gaseous TaO(NH2)⁻, anion of: amidooxotantalum / ωB97M-V//ωB97X-D3(BJ) / multiplicity of the most stable spin state 2
zincblende aluminum arsenide (F4̄3m), F interstitial (Fᵢ) / r²SCAN with HSE06 band edges (remark: a lower state may be missing) / (+/-) thermodynamic transition level above the valence band edge 0.44 eV / (+/-) thermodynamic transition level below the conduction band edge 1.65 eV
3R-molybdenum disulfide (R3m), Mo-site Hf (HfMo) / DFT-HSE06 (remark: a further charge may be stable) / highest stable charge state 0.00 e / lowest stable charge state -2 e
amorphous ZrSiO4, one He atom, at one cell's bottleneck, in a ring of 3 Zr, 2 Si and 5 O atoms, centred 1.99 Å from the nearest atom of the undisturbed glass, closest contact He to O 2.15 Å / r²SCAN+rVV10 (remark: this method missed its lab check on average over such films; a learned potential made the glass) / activation energy for permeation, from the gas phase to the top of the easiest path through the glass 0.64 eV / diffusion activation energy ED (maximum along the most favourable pathway through the glass, measured from the most stable site) 0.68 eV / permeation-barrier zero-point correction ΔE_ZPE 0.06 eV
antipolar Pbca phase of HfO₂ with Mg substituted on 3.12% of the cation sites and 1.56% of the O sites vacant for charge compensation, epitaxial constraint: polar phase (001), biaxial strain +1%, orientation of lowest energy for this phase, 1 SQS, Hf₃₁MgO₆₃ / r²SCAN+rVV10 (remark: not checked against measurements) / smallest pseudocubic lattice constant 4.961 Å / second-longest pseudocubic lattice parameter 5.065 Å / longest pseudocubic lattice parameter 5.275 Å
δ-Ni2Al3 (P-3m1) / rev-vdW-DF2 / heat of formation at 298 K from harmonic phonons -0.623 eV atom⁻¹
beta-molybdenum disilicide (P6₂22), Si-site Bi (BiSi) / DFT-HSE06 (remark: an unsure finite-size correction; spin-orbit coupling matters here, and is left out; a less sure level; may be too deep; this method missed its lab check) / (+/0) thermodynamic transition level above the valence band edge 0.50 eV / (+/0) thermodynamic transition level below the conduction band edge 0.03 eV
aqueous conversion of [Zr(O2)2(H2O)4] (distorted dodecahedral, singlet, ligand bound by 4 O) to [Zr(HO2)(O2)(OH)(H2O)2] (pentagonal bipyramidal, singlet, ligand bound by 3 O and 1 OH, protonated at coordinated O), balanced by liquid water; ligand, in any protonation state: peroxide / PBE0-D3(BJ)/SMD//B3LYP-D4 with no outer waters (remark: not checked against measurements) / standard Gibbs free energy change at 25 °C -0.7 kJ/mol
clean (110) surface of molybdenum, reaction MoOCl4 → MoCl4* + O* at a full inhibitor layer of butanethiol (bound by BuSH → C4H9S* + ½ H2; 5.9 per nm²), surface cell area 1.54 nm² / rev-vdW-DF2//r²SCAN+rVV10 (remark: not checked against measurements; the inhibitors move aside, over an unknown barrier) / E(adsorbed products) − E(separated reactants) -1.59 eV
TiSi (titanium monosilicide) (Pnma), exactly stoichiometric / PBEsol + transition-state theory with r²SCAN vibrations (remark: the same calculation in r2SCAN missed its lab check on diffusion in compounds; leaves out a mechanism that could be faster; a lower path may exist) / diffusion activation energy Q of Si along [100] for net transport, not tracer diffusion, at 300 °C 4.84 eV / log10 D_Si (cm²/s) at 100 °C, ∥ a, net transport, not tracer -64.9 / log10 D_Si (cm²/s) at 300 °C, ∥ a, net transport, not tracer -42.1 / log10 D_Si (cm²/s) at 400 °C, ∥ a, net transport, not tracer -35.7
In-Zn-O in the amorphous phase (In:Zn at. ratio 1:1), O atom (bonded to 3 In and 1 Zn; 3.60 Å from the defect) at an O vacancy holding one H (charge -1; as H on metal; the missing O was bonded to 4 In; nearest metals In at 1.9 Å, In at 2.1 Å, In at 2.3 Å, In at 2.6 Å and Zn at 3.1 Å) / DFT-r2SCAN (remark: not checked against measurements; a learned potential made the glass; it may ionize in a larger cell; metals trap two of the electrons, and in HSE06 such forms are almost never as stable as charge +1; without the cell's charged background, about 0.2 eV higher per unit of positive charge; with the core hole its sign may differ) / initial-state O 1s core-level shift (CLS) from the mean O binding energy in the defect-free film 0.12 eV / O 1s BE shift (initial state only, same atom, defective minus pristine) -0.01 eV
Zr₅Sb₃S (P6₃/mcm), crystal structure from r2SCAN / LAK + Boltzmann transport with a constant mean free path (remark: not checked against measurements) / three-axis average of the transverse orbital MR at a field-mean free path product of 100 T nm 4.5 % / three-axis average of the transverse orbital MR at a field-mean free path product of 1000 T nm 92 % / three-axis-averaged longitudinal orbital magnetoresistance at Bλ = 100 T·nm 2.1 % / three-axis-averaged longitudinal orbital magnetoresistance at Bλ = 1000 T·nm 26 %
a-InGaZnO₄, O atom (neighbours Zn at 1.96 Å (which has 4 O), Ga at 2.03 Å (5 O), In at 2.13 Å (5 O), In at 2.29 Å (6 O); 2.71 Å from the defect) at an O vacancy (charge +2; the missing O was bonded to 1 In, 1 Ga and 2 Zn; nearest metals Zn at 2.2 Å, Zn at 2.4 Å, In at 2.4 Å, Ga at 3.0 Å and In at 3.6 Å) / HSE06 ΔSCF on r²SCAN geometries (remark: not checked against measurements; a learned potential made the glass; includes a lasting rearrangement of the glass; without the cell's charged background, about 0.2 eV higher per unit of positive charge) / ΔEB(O 1s) with respect to the pristine-film O average 0.14 eV
clean Si(111)-2×2 with adatoms, gain peak (mostly the symmetric Si-H stretch of SiH3 bonded to Si) in the infrared difference spectrum (after less before, reacting groups only, field normal to the surface, 20 cm-1 line width) of the step Si2H6(g) → SiH3* + SiH3* (at an adatom and the nearest rest atom (bare Si and bare Si)), 1.5 nm² surface cell / r²SCAN+rVV10 (remark: not checked against measurements; this method's intensities are noisy on Si and Ge, and weak ones by twofold or more; the product may have lower forms) / gain in integrated IR intensity per cell, taken as that of one line of matching height 47 km/mol
a free-standing (101) film of 5 cation layers cut from tetragonal (P42/nmc) Hf0.5Zr0.5O2, indexed on a 3.6 × 3.6 × 5.2 Å cell, Hf and Zr in alternate planes, at -1.5% biaxial strain, bare / one-shot HSE06 on r²SCAN+rVV10 orbitals and geometries (remark: not checked against measurements; the k-mesh can miss a band edge) / ionization potential E_vac − E_VBM at the positively polarized surface 7.98 eV / IP (P⁻ surface) 8.05 eV / electron affinity of the positive polar surface 2.30 eV / EA (negative polar face) 2.36 eV / computed electronic band gap (counting any surface states) 5.7 eV
amorphous InGaZnO_x (In/Ga/Zn molar ratio 4/1/1), O atom (bonded to 3 In and 1 Zn at 1.86 to 2.36 Å), undefected host, quenched structure no. 2 / LAK on r²SCAN geometries (remark: such values missed their lab check; a learned potential made the glass) / NQCC C_Q for ¹⁷O 1.38 MHz
HexSH adsorbed on amorphous SiO2 with 4.1 F per nm², adsorbed as the whole molecule, 0.69 per square nanometre / HSE06-D3//r²SCAN+rVV10 (remark: not checked against measurements; one small patch, and a learned potential made the glass; the surface is metastable, as it has a lower form) / binding energy to the surface (negative if bound) -0.77 eV
thermal ALD of Ir on Ir(111) from IrCp(CO)2, then CH3CH2I, then H2, doses: 10 Pa for 2 s then 100 Pa for 10 s then 100 Pa for 10 s, with 5 s purges / a mean-field microkinetic model on optB88-vdW//rev-vdW-DF2 (worse than guessing on published processes) (remark: this model missed its lab check; the precursor already loosens a ligand as it lands; the model has no sink for the precursor's carbon, so any that stays limits growth; no growth of Ir, with solid C favoured; that may be false, as this functional puts deposition too far uphill) / net per-cycle Ir growth at 100 °C 0.00 atoms/nm² / net per-cycle Ir growth at 200 °C 0.00 atoms/nm² / net per-cycle Ir growth at 300 °C 0.00 atoms/nm²
a Si dangling bond (backed by two Si and one O) near the interface of HfO2/SiO2 on Si(001), 0.6 Å into the Si from interface 1, the upper (001) face of Si against SiO2, total charge 0, reaction: Si• + NH3 → Si-NH2 + H / r²SCAN+rVV10 + transition-state theory with a kT/h prefactor (remark: one path at one site in one model; the bonds that change differ from those named; the released atom ends up bonded, not free; may include a change elsewhere in the stack; the products have a lower arrangement; not checked against measurements) / log10 of the backward rate constant in s⁻¹, including ZPE correction, at 125 °C 3.3 / log10 of the backward rate constant in s⁻¹, including ZPE correction, at 400 °C 7.4
diamond-cubic germanium, C–Al complex (CGe–AlGe), at the measured lattice, charge -1, atom: Ge with 3 Ge at 2.44 to 2.47 Å and 1 Al at 2.50 Å, 2.5 Å from the defect / PBEsol ΔSCF on r²SCAN geometries (remark: such values missed their lab check; one k-point can split like atoms by about 0.3 eV) / Ge 2p core-level binding energy shift from the defect-free crystal -0.53 eV
anatase-type TiO₂ with O-site co-doping by 1 N and 1 F per 8 formula units, lowest arrangement found, stress-free, space group Cmm2 / r²SCAN+rVV10 (remark: not checked against measurements) / largest deviation of F from its ideal lattice site 0.06 Å
Pt₅CdP (P4/mmm), crystal structure from r2SCAN / LAK + Boltzmann transport with a constant mean free path (remark: not checked against measurements) / three-axis average of the transverse orbital MR at a field-mean free path product of 100 T nm 1.6 % / three-axis average of the transverse orbital MR at a field-mean free path product of 1000 T nm 35 % / three-axis-averaged longitudinal orbital magnetoresistance at Bλ = 100 T·nm 0.54 % / three-axis-averaged longitudinal orbital magnetoresistance at Bλ = 1000 T·nm 13 %
Pd₅InSe (P4/mmm), crystal structure from r2SCAN / PBEsol + Boltzmann transport with a constant relaxation time (remark: the same calculation in r2SCAN missed its lab check on Hall coefficients for a constant mean free path) / low-field Hall coefficient R0 for H ∥ a at T = 295 K 0.807 ×10⁻¹⁰ m³/C / low-field ordinary Hall coeff. (295 K, B ∥ c, n-type negative) -3.12 ×10⁻¹⁰ m³/C / 295 K ordinary Hall coeff. (low field, avg. over directions, − for electrons, + for holes) -0.500 ×10⁻¹⁰ m³/C
one arsenic atom incorporated on the cobalt sublattice of CoAl at 2.1 Å below the Al/Co-terminated (110) face / BEEF-vdW on rescaled rev-vdW-DF2 geometries (remark: the same calculation in rev-vdW-DF2 missed its lab check on pure metals; metastable, as a structure with a displaced host atom lies over 1 eV lower) / As_Co defect formation energy with chemical potentials from gas-phase AsH₃ minus 3/2 H₂ for As and the ferromagnetic elemental solid for Co 1.34 eV / segregation energy relative to the equivalent site 4.1 Å below the surface (negative if this site is favored) -1.03 eV
3C-silicon carbide, Si-site Ni (NiSi), charge state -1, 3 unpaired electrons, free-carrier scattering neglected, defect concentration 1 × 10²⁰ cm⁻³ / r²SCAN + T-matrix and Boltzmann transport (remark: this method missed its lab check on dopants that give free carriers; the defect's scattering is probably a little low; leaves out scattering by the defect's spin or reorientation; may not be converged in the phonon mesh) / κL at 200 K 395 W m⁻¹ K⁻¹ / κL at 400 K 197 W m⁻¹ K⁻¹ / κL at 600 K 137 W m⁻¹ K⁻¹
clean (110) surface of tungsten, reaction MoOF4 → MoF4* + O*, cell footprint 1.13 nm², gas pressure set to 10 Pa / transition-state theory on rev-vdW-DF2//r²SCAN+rVV10 (remark: this method missed its lab check on sticking probabilities; a higher saddle may lie on the way; a structure isn't fully relaxed) / log kb (base 10, backward reaction, s⁻¹) at 250 °C 4.5
amorphous InGaZnO_x (In/Ga/Zn molar ratio 3/2/1), In atom (neighbours O at 2.12, 2.16, 2.16 and 2.22 Å; H at 1.79 Å; nearest metal In at 3.23 Å; 1.79 Å from the defect) at an O vacancy holding one H (charge -1; as H on metal; the missing O was bonded to 2 In, 1 Ga and 1 Zn; nearest metals Ga at 2.1 Å, In at 2.1 Å, Zn at 2.4 Å, In at 2.5 Å and In at 3.6 Å) / LAK on r²SCAN geometries (remark: such values missed their lab check, which had only other elements; a learned potential made the glass; metals trap two of the electrons, and in HSE06 such forms are almost never as stable as charge +1; includes a lasting rearrangement of the glass) / ¹¹⁵In NMR quadrupolar coupling parameter C_Q 367 MHz / EFG asymmetry parameter η 0.53
amorphous Ta2O5 with 4.7 OH per nm², reaction pyridine → C5H5N(H)* (in which the surface's O-H bond parts, with what it took from the surface in brackets), 1.27 nm² cell, gas at 10 Pa / transition-state theory on HSE06-D3(BJ)//r²SCAN+rVV10 (remark: r2SCAN+rVV10 missed its lab check on sticking probabilities; from a constrained structure, not a true saddle; one patch of a glass that a learned potential made; the product can fall back, so it assumes a further step that takes 1 s; the product isn't quite the equation's; the slab has a lower form; with estimated vibrations) / log10 of the net turnover frequency in s⁻¹ at 150 °C, neglecting competing reactions -3.4 / log10 of the net turnover frequency in s⁻¹ at 250 °C, neglecting competing reactions -2.9 / log10 of the net turnover frequency in s⁻¹ at 350 °C, neglecting competing reactions -3.7 / log10 of the net turnover frequency in s⁻¹ at 450 °C, neglecting competing reactions -5.1
NH₃/Al₃Sc(111) with mixed Al/Sc termination / rev-vdW-DF2 / zero-point energy change on adsorption (ΔZPE) 0.09 eV / total net Bader charge summed over the adsorbate atoms 0.00 e / work function change upon adsorption at one adsorbate per 1.16 nm² -0.66 eV / highest-frequency harmonic mode of the adsorbate 3451 cm^-1
gas-phase reaction InI3 + H2S → InI2(SH) + HI / ωB97M-V//PBE0-D3(BJ) (remark: not checked against measurements) / heat of reaction at 298 K (ΔH, negative if exothermic) 50.1 kJ/mol / reaction Gibbs energy, ΔrG, at T = 298 K and p = 1 bar 47 kJ/mol / reaction Gibbs energy, ΔrG, at T = 500 K and p = 1 bar 44 kJ/mol / reaction Gibbs energy, ΔrG, at T = 700 K and p = 1 bar 41 kJ/mol
amorphous SiO2 on β-Ga2O3(010), Ga atom (bonded to 4 O at 1.76 to 1.94 Å; at the interface) in a stack / r²SCAN ΔSCF on HSE06 geometries (remark: atoms' shifts narrowly missed their lab check; one small model of the interface) / Ga 2p core-level shift relative to the mean binding energy inside the β-Ga₂O₃ 0.69 eV
clean (0001) surface of ruthenium, reaction APTES → C9H22NO3Si* + H* (by C-H scission; APTES = (3-aminopropyl)triethoxysilane), cell footprint 1.01 nm², gas pressure set to 10 Pa / transition-state theory on optB88-vdW//r²SCAN+rVV10 (remark: r2SCAN+rVV10 missed its lab check on sticking probabilities; crowded by its periodic images; with estimated vibrations) / log10 of the net turnover frequency in s⁻¹ at 150 °C, neglecting competing reactions 4.2 / log10 of the net turnover frequency in s⁻¹ at 250 °C, neglecting competing reactions 4.2 / log10 of the net turnover frequency in s⁻¹ at 350 °C, neglecting competing reactions 4.2 / log10 of the net turnover frequency in s⁻¹ at 450 °C, neglecting competing reactions 4.1